Calculated properties

crystal  space group  method  remark  TiTaGe2Si2–TiZrGe2Si2 mixing energy (F222 endmembers as reference) [meV atom⁻¹]
TaZrTi2Ge4Si4  C222  LDA  doubtful: it includes the strain energy of another functional's geometry  -5.461